1. HoRh(111)/Ge₂As₂Te₅(0001) interface: r²SCAN+rVV10 with HSE06 band edges (remark: this method failed a lab check: a barrier's change between two metals on one substrate; 4f levels left out) electron barrier 0.337 eV, hole barrier 0.115 eV
2. AlₓGa₁₋ₓN (x = 0.25)–AlₓGa₁₋ₓN (x = 0.125) heterointerface, (10−10) orientation, at the in-plane lattice constant of Al₀.₂₅Ga₀.₇₅N: HSE06 + SOC (remark: this method failed a lab check: barrier for holes) hole barrier from the first layer into the second -0.107 eV
3. MgF₂(110) on Zn₂SnO₄(100) [spinel (110)], fit 2: r²SCAN+rVV10 work of separation 0.951 J/m², shortest distance across 2.01 Å, interface dipole 0.254 eV
4. Pmc21 InGaN2(100) [wurtzite (11-20)] on C2/c V2Se9(110): r²SCAN+rVV10 work of separation 0.984 J/m², shortest distance across 1.70 Å, interface dipole -0.316 eV